DFT results

| formula | case | functional | remark | segregation energy at the most stable site, relative to a substitutional site in bulk Mo (negative = favorable segregation) [eV] |
|---|---|---|---|---|
| bcc Mo Σ13 (431)[$\bar{1}$11] symmetric tilt grain boundary containing Sb | solute coverage of one atom per 1.01 nm² | RPBE | the same calculation in r2SCAN missed its lab check | -0.78 |
| Sc at the coincidence interface of Mo(001) with TiN(001) | one solute atom per 0.79 nm², matched at 8:9 surface cells, rotated by 45°, TiN strained by -0.7% and -0.7% | RPBE | not checked against measurements; an idealized interface, with no sites tried inside the TiN | -1.28 |